Simulation summary

Q: What does r²SCAN+rVV10 give for H2 adsorbed on amorphous MoO3 with 4.1 OH per nm² (a model of molybdenum's native oxide), carrying the product of Ru(chd)(CO)3 → Ru(chd)(CO)2* + CO (1.46 nm² cell) (remark: one patch of a glass that a learned potential made; the precursor's own reaction is doubtful)?
A: The dipole moment change per cell upon adsorption (positive end outward = positive) is -0.03 e Å, the adsorption-energy ZPE correction is 0.09 eV and the entropy of adsorption in the harmonic approximation at 250 °C and 1 bar is -91 J/(mol K).

Q: What does transition-state theory on optB88-vdW//r²SCAN+rVV10 give for the reaction Hf(NMe2)4 → Hf(NMe2)3* + NMe2* (Hf(NMe2)4 = tetrakis(dimethylamido)hafnium) at a full inhibitor layer of (tert-butyl)(dimethylamino)dimethylsilane (bound by SiMe2(tBu)(NMe2) → SiC8H20N* + ½ H2; 2.0 per nm²) on bare tungsten(110) (surface cell area 1.48 nm², p = 10 Pa) (remark: not checked against measurements; a higher saddle may lie on the way; the inhibitors move aside, over an unknown barrier; the product can fall back, so it assumes a further step that takes 1 s; with estimated vibrations)?
A: The log10 of the net turnover frequency in s⁻¹ at 150 °C, neglecting competing reactions is -37.2, the log10 of the net turnover frequency in s⁻¹ at 250 °C, neglecting competing reactions is -33.7 and the log10 of the net turnover frequency in s⁻¹ at 350 °C, neglecting competing reactions is -31.4.